Computed values

Crystal  Space group  Case  Functional  Remark  Result
rhombohedral Sb2Te3  R-3m  Fe on Sb's site  HSE  this charge state isn't settled  r_min(Fe–Te), charge state q = -1 2.83 Å; off-center displacement of Fe (charge state -1) 0.13 Å
Fe substitutional at the Mo site of freestanding single-layer 2H-MoTe2  -  -  HSE  r2SCAN+rVV10 and HSE06 give different structures; such sites, shapes and spins missed their lab check  separation between the Fe atom and its closest neighbour, Te, for q = -1 2.58 Å; Bader (QTAIM) charge of the Fe atom, q = -1 0.51 e